Simulation summary

Task: estimate the one-shot HSE06 on r²SCAN+rVV10 orbitals and geometries result for a free-standing (001) film of 6 cation layers cut from monoclinic (P21/c) Hf0.5Zr0.5O2 (Hf and Zr in alternate planes, 2×1 cell, bare, doped with 2 Sm for Hf and 1 O vacancy per 53 Å² cell, dopants in the outermost cation layer at the face with the lower vacuum level before doping) (remark: the same calculation in r2SCAN+rVV10 missed its lab check; includes a rearrangement of a face with the dopants in the middle).
Answer: Sm segregation energy relative to the central layer of the film, negative for favorable segregation -0.823 eV per Sm